Q: What does HISS give for O_i point defect near the interface of a-HfO2 on a-Al2O3 (3.1 Å deep in amorphous HfO2 measured from interface 1, +2 state with 2 Hf and 1 O neighbours, -2 state with 3 Hf neighbours, EF = E_VBM of a-HfO2, relative to free O2 molecules) (remark: one site in one model; includes a wider rearrangement of the stack; not checked against measurements)?
A: The formation energy of the -2 charge state is 4.69 eV.